First-principles data

## diamond (carbon), substitutional Al dopant complexed with a substitutional O dopant, charge -2, C1 symmetry, local vibrational mode: the only one, mainly a stretch of C-O
PBEsol at r2SCAN's lattice results
harmonic wavenumber: 1511 cm-1

## indium zinc oxide (amorphous, 1 In per 5 Zn), O atom (bonded to 1 In and 3 Zn; 2.68 Å from the defect) at interstitial H (charge +1; as a hydroxyl; nearest metals Zn at 2.4 Å, Zn at 2.5 Å, Zn at 2.5 Å, Zn at 2.6 Å and Zn at 2.6 Å)
LAK on r2SCAN geometries results
remark: such values missed their lab check; a learned potential made the glass; includes a lasting rearrangement of the glass
quadrupole coupling C_Q of ¹⁷O: 4.12 MHz

## HfF<sub>3</sub>* dissociation to HfF<sub>2</sub>* + F* on the HfN(100) surface exposing both Hf and N
harmonic transition-state theory on rev-vdW-DF2 results
remark: this method missed its lab check on barriers
log10 of the forward rate constant in s⁻¹ (200 °C): 1.4
log10 of the forward rate constant in s⁻¹ (300 °C): 3.3
log10 of the forward rate constant in s⁻¹ (400 °C): 4.6
log10 of the backward rate constant in s⁻¹ (300 °C, per site at unit coverages): 5.4

## gaseous Y(iPr-fmd)3, name: tris(N,N'-diisopropylformamidinato)yttrium
binary-encounter-Bethe (BEB) theory on Hartree-Fock orbitals with an ωB97M-V threshold results
remark: not checked against measurements
total electron-impact ionization cross section at 50 eV: 64.6 Å²
total electron-impact ionization cross section at 70 eV: 69.2 Å²
total electron-impact ionization cross section at 100 eV: 67.8 Å²
total electron-impact ionization cross section at 200 eV: 54.3 Å²
total electron-impact ionization cross section at 500 eV: 32.0 Å²
total electron-impact ionization cross section at 1000 eV: 19.4 Å²

## β-Ga2O3 (space group C2/m), C on O's site next to Fe on Ga's site, charge +1, spin 2, on the Ga site with 6 O at a mean 2.00 Å and the O site with 3 Ga at a mean 1.87 Å, about Cs symmetry, nucleus: Ga with 6 O at 1.93 to 2.08 Å, 3.08 Å from the atom with the most spin, mean of 2 alike
hybrid DFT (HSE06) results
remark: may be spin-contaminated
quadrupole coupling eQVzz/h of ⁶⁹Ga: 12.0 MHz
field-gradient asymmetry η: 0.13
net spin on the atom (in its Voronoi cell): 0.003 electrons
net s spin on the atom (in its PAW sphere): 0.001 electrons
net p spin on the atom (in its PAW sphere): 0.002 electrons
net d spin on the atom (in its PAW sphere): 0.001 electrons

## CoCp2 adsorbed on fluorinated bixbyite In2O3(111), with 3.4 bridging F per nm², coverage 0.56 per nm², intact
RPBE-D3//r2SCAN+rVV10 results
remark: not checked against measurements; a self-trapped state could be lower; the gap nearly closes, so it's sensitive to the cell and method; a bond of the surface opens
adsorption energy (negative if bound): -1.83 eV

## TaB2 (space group P6/mmm), Mg migration by the vacancy mechanism, on Ta's site, paired with a vacancy of Ta
DFT (r2SCAN) results
remark: a structure wasn't relaxed in its final electronic state
Bader charge of Mg (in the lowest state): 1.70 e
magnetic moment of Mg (in the lowest state): 0 μB
relaxation volume (in the lowest state): -4.8 Å³
shortest Mg-B distance (in the lowest state): 2.42 Å
shortest Mg-Ta distance (in the lowest state): 3.09 Å

## Si(100)-2×1 surface saturated with H–Si–Si–NH<sub>2</sub> dimers, all oriented the same way within a row, surface Si atom (bonded to N and 2 Si, and to O of the adsorbate; 1.6 Å below the adsorbate-free surface's top heavy atom) beside reacted HCOOH (inserted into a surface Si-Si bond), adsorbed at a surface density of 0.85 × 10¹⁴ per cm²
r2SCAN ΔSCF on r2SCAN+rVV10 geometries results
remark: other products may be lower
core-level Si 2p3/2 binding energy (from the vacuum level of the adsorbate-free surface, calibrated to one measured line): 104.62 eV
core-level Si 2p3/2 binding-energy shift (relative to the substrate's own line): 1.38 eV
initial-state part of the Si 2p3/2 shift (relative to the substrate's own line): 0.68 eV
final-state (screening) part of the Si 2p3/2 shift (relative to the substrate's own line): 0.70 eV

## β-Si3N4(0001) with 6.0 NH2 and 6.0 NH per nm², band of the antisymmetric N-H stretch of weakly hydrogen-bonded NH2 bonded to Si (2 modes per cell) at the reacting site after the step Ru(dmbd)(CO)3 → Ru(dmbd)(CO)2* + CO (dmbd = 2,3-dimethylbutadiene), 1.5 nm² cell
rev-vdW-DF2 results
remark: the product may have lower forms
mean length of the stretching bonds: 1.019 Å

## gaseous antimony tribromide (SbBr3), Br atom (bonded to Sb; one of 3 alike), isolated gas-phase molecule
all-electron r2SCAN ΔSCF on r2SCAN+rVV10 geometries results
remark: its lab check passed, but lacked some of these elements
core-level Br 3d5/2 binding-energy shift (relative to Br bonded to H in gaseous HBr): -1.47 eV

## INT2 for Si–Ge cleavage by HF in the SiGe cluster model Si(GeH<sub>3</sub>)(OH)<sub>2</sub>-GeH<sub>3</sub> in aqueous solution, 4 further explicit waters, etchant at 1 mol/L, associative path; at this point: with the bond broken and a new group on the center
B3LYP-D4/C-PCM results
Si-Ge distance (bond to the leaving group): 4.196 Å
Si-F distance (new bond): 1.628 Å
angle between the new bond and the bond to the leaving group: 146 degrees

## F-transfer step from adsorbed BHF to the Pt(111) surface, BHF* → BH* + F*
optB88-vdW//rev-vdW-DF2 results
remark: not checked against measurements
reaction energy (each species adsorbed separately): 1.09 eV

## α-Al2O3 (space group R-3c), interstitial Mo, net spin 1 μB at charge +1 and 0 μB at charge 0
DD-r2SCAN results
remark: such values missed their lab check
emission width at 0 K (electron capture at charge +1): 0.75 eV
emission width at 0 K (hole capture at charge 0): 0.76 eV

## TS3 for Ti-O bond rupture in the TiO<sub>2</sub> model cluster Ti(OH)F<sub>2</sub>-OTi(OH)<sub>3</sub> by H<sub>2</sub>O<sub>2</sub> in water, with the O-O bond of H<sub>2</sub>O<sub>2</sub> unbroken, 3 further explicit waters, etchant at 1 mol/L, a path on which the metal first binds the new group; at this point: 2 H transfers
B3LYP-D4/C-PCM results
Ti-O distance (bond to the leaving group): 1.759 Å
magnitude of the imaginary frequency: 450 cm-1

## the reaction Ni(CH3CH(CH2)CH3)Cl* → NiCl* + CH3CH(CH2)CH3* on Al-terminated Ni2Al3(10-11)
RPBE//rev-vdW-DF2 results
activation barrier from the adsorbed reactant: 0.17 eV

## alpha-quartz silica (space group P3<sub>2</sub>21, trigonal), F atom occupying an O lattice site complexed with a Sn atom occupying a Si lattice site, overall spin moment 0 μB when the defect charge is +1, 1 μB when it is 0, metastable arrangement when it is +1
DFT (r2SCAN) results
remark: it has rearranged away from the named sites; such barriers missed their lab check, and real ones can be far lower
classical capture barrier from the configuration-coordinate curves (electron capture at charge +1): 1.35 eV
Marcus capture barrier (electron capture at charge +1): 0.49 eV
classical capture barrier from the configuration-coordinate curves (hole capture at charge 0): 0.38 eV
Marcus capture barrier (hole capture at charge 0): 0.15 eV

## H<sub>3</sub>PO<sub>4</sub>-assisted Si(OH)<sub>3</sub>-NHSi(NH<sub>2</sub>)<sub>3</sub> + H2O reaction (aqueous Si–N cleavage, silicon nitride cluster model), explicit solvation by 3 further H2O, 1 mol dm⁻³ etchant, associative mechanism as an alternative to the lowest route found
LC-ωPBE-D3(BJ)/SMD//B3LYP-D4 results
remark: this method missed its lab check; ωB97M-V's Si-N barriers are far below those from measured etch rates
Gibbs energy barrier at 25 °C (largest rise from the reactants or any minimum reached first): 73.9 kJ/mol

## the reactant complex of the gas-phase ligand exchange Ni(Me-amd)2 + AlH3 → NiH(Me-amd) + AlH2(Me-amd), singlet; Me-amd: N,N'-dimethylacetamidinate
PBE0-D3(BJ)//ωB97X-D3(BJ) results
remark: not checked against measurements; spin-contaminated
enthalpy at 298 K relative to the separated reactants: -144.0 kJ/mol

## the aqueous oxidation of the Ge-Si bond of Ge(OH)-Si at a corner of a ten-atom cage cut from silicon and capped with H, as on a (111) face, with Si elsewhere (a cluster model of SiGe) by peracetic acid, 3 further explicit waters, etchant at 1 mol/L, an alternative to the lowest path found, multistep oxidation
r2SCAN-D4/SMD//B3LYP-D4 results
remark: this method missed its lab check; ωB97M-V's barriers for Ge and SiGe are far above those from measured etch rates
Gibbs energy barrier at 25 °C (largest rise from the reactants or any minimum reached first): 67.6 kJ/mol

## gaseous BCl3(py), name: trichloro(pyridine)boron
binary-encounter-Bethe (BEB) theory on G0W0 levels//ωB97X-D3(BJ) results
remark: not checked against measurements
electron-impact ionization rate coefficient (Maxwellian electrons, kT = 2 eV): 5.9e-16 m³/s
electron-impact ionization rate coefficient (Maxwellian electrons, kT = 3 eV): 5.1e-15 m³/s
electron-impact ionization rate coefficient (Maxwellian electrons, kT = 5 eV): 3.4e-14 m³/s
electron-impact ionization rate coefficient (Maxwellian electrons, kT = 10 eV): 1.8e-13 m³/s

## indium gallium oxide (amorphous, 1 In per 2 Ga), Ga atom (bonded to 5 O; 3.57 Å from the defect) at interstitial H (charge -1; as H on metal; nearest metals In at 1.8 Å, Ga at 2.3 Å, Ga at 2.5 Å, In at 3.0 Å and In at 3.1 Å)
HSE06 on r2SCAN geometries results
remark: such values missed their lab check; a learned potential made the glass; usually not the lowest form at this charge
quadrupole coupling C_Q of ⁷¹Ga: -14.6 MHz

## an extra Sn atom in amorphous HfO2, Fermi level at mid-gap
DD-PBE0 on r2SCAN geometries results
remark: not checked against measurements; a learned potential made the glass
most stable charge state: 2 e

## w-AlN(0001) parallel-plate capacitor (RuAl(110) plates, shorted, V = 0), 8 cation planes thick, CsCl-type RuAl strained to fit the film, abrupt single-domain model, polarized from bottom to top, with one N moved from the film's outermost layer into the electrode at the top interface, one per 83 Å², neutral cell, planes counted from the interface that the polarization points away from
r2SCAN+rVV10 results
remark: not checked against measurements; the electrode is strained by up to 6.2%; an electrode reconstructed
out-of-plane polar cation-anion offset in cation plane 1: 0.57 Å
out-of-plane polar cation-anion offset in cation plane 2: 0.58 Å
out-of-plane polar cation-anion offset in cation plane 3: 0.58 Å
out-of-plane polar cation-anion offset in cation plane 4: 0.58 Å
out-of-plane polar cation-anion offset in cation plane 5: 0.58 Å
out-of-plane polar cation-anion offset in cation plane 6: 0.58 Å

## GaN(0001) with three F for every four top Ga atoms, recoil ejection of Ga from the surface, outward kick perpendicular to the surface on the Ga atom (3 Ga-N plus 2 Ga-F surface bonds, 1.78 Å below the top atom), 1.05 nm² supercell at 0 K
r2SCAN+rVV10 on r2SCAN geometries results
remark: not checked against measurements
frozen-atom removal energy (to take neutral Ga far away with every atom frozen): 10.82 eV

## reaction Ti(N(CH3)2)2Cl2* → Ti(N(CH3)2)Cl2* + N(CH3)2* on Si-terminated C54-TiSi2(111) precovered with 13.9 H per nm², surface cell area 1.36 nm²
harmonic transition-state theory on RPBE//rev-vdW-DF2 results
remark: the surface itself rearranges; the layer rearranges into a higher form than its reference, and a lower one may exist; may include a further rebuilding of the surface; getting through the layer probably has a higher barrier; may be too fast, as any rise to the separated fragments isn't counted; the reactant is unbound in this method, so this means little
log10 of the forward rate constant in s⁻¹ (200 °C): -7.7
log10 of the forward rate constant in s⁻¹ (300 °C): -4.8
log10 of the forward rate constant in s⁻¹ (400 °C): -2.8

## HF/H<sub>3</sub>PO<sub>4</sub> cleavage of the Si-O bond in Si(OH)<sub>3</sub>-OH in water, 3 additional explicit water molecules, 1 M preassociated etchant, associative pathway
r2SCAN-D4/SMD//B3LYP-D4 results
remark: this method missed its lab check; in ωB97M-V/SMD it lies below a neighboring minimum, so is no barrier from that side
Gibbs energy of the second transition state relative to the separated reactants (H transfer, 25 °C): 16.9 kJ/mol

## wurtzite ZnO (space group P63mc), interstitial As, charge +3, no free-carrier scattering, 1e20 defects/cm³, averaged over directions
r2SCAN + T-matrix and Boltzmann transport results
remark: this method missed its lab check on dopants that give free carriers; the defect's scattering is probably a little low; its structure depends on the supercell's size
lattice thermal conductivity at 300 K (free paths limited by boundaries to 20 nm): 6.94 W/(m K)
lattice thermal conductivity at 300 K (free paths limited by boundaries to 100 nm): 10.6 W/(m K)
lattice thermal conductivity at 300 K (free paths limited by boundaries to 1000 nm): 15.0 W/(m K)

## Te-site CH<sub>2</sub> substitutional in a freestanding trigonal-prismatic (2H) MoTe<sub>2</sub> monolayer
r2SCAN+rVV10 results
remark: such values missed their lab check
transition level above valence band (0/-1): 1.23 eV
transition level below conduction band (0/-1): -0.06 eV
transition level relative to the vacuum level (0/-1): -3.84 eV

## reaction AlH2(hfac)* → AlH(hfac)* + H* on Al/Cu-terminated η2-CuAl(001) (axes b < c < a), hfac: hexafluoroacetylacetonate
rev-vdW-DF2 results
Al-H distance in the transition state (breaking bond): 3.92 Å
magnitude of the transition state's imaginary frequency (rigid slab): 250 cm-1
net Bader charge on the adsorbate in the transition state: -2.04 e
zero-point correction to the forward barrier: -0.07 eV

## indium zinc oxide (amorphous, 1 In per 1 Zn), In atom (neighbours O at 2.01, 2.03 and 2.14 Å; nearest metal Zn at 2.88 Å; 2.89 Å from the defect) with the most spin in its sphere at an O vacancy holding one H (charge 0; as H on metal; the missing O was bonded to 1 In and 2 Zn; nearest metals Zn at 1.6 Å, In at 2.1 Å, Zn at 2.3 Å, In at 2.9 Å and Zn at 3.4 Å)
DFT (r2SCAN) results
remark: not checked against measurements; a learned potential made the glass; this method's Ga and In couplings were 30 to 70% too small in two measured radicals; the isotropic part lacks core polarization; this form is never the stable one in HSE06
isotropic ¹¹⁵In hyperfine coupling: 2722 MHz
principal ¹¹⁵In hyperfine value (smallest in size): 2629 MHz
principal ¹¹⁵In hyperfine value (middle in size): 2631 MHz
principal ¹¹⁵In hyperfine value (largest in size): 2906 MHz

## gaseous SeMe(NiPr2)⁻, doublet, in loosely held pieces, anion of: (diisopropylamido)(methyl)selenium
ωB97X-D3(BJ) results
Hirshfeld charge on the Se atom: -0.62 e
Hirshfeld spin population on the Se atom: 0.00

## amorphous oxide with a metal composition of In:Ga:Zn = 2:3:1, O atom (bonded to 1 In and 2 Zn; 3.17 Å from the defect) at an O vacancy (charge 0; the missing O was bonded to 2 In and 2 Ga; nearest metals Ga at 1.7 Å, In at 1.9 Å, Ga at 2.6 Å, In at 2.7 Å and Ga at 3.6 Å)
LAK on r2SCAN geometries results
remark: such values missed their lab check; a learned potential made the glass
quadrupole coupling C_Q of ¹⁷O: -5.01 MHz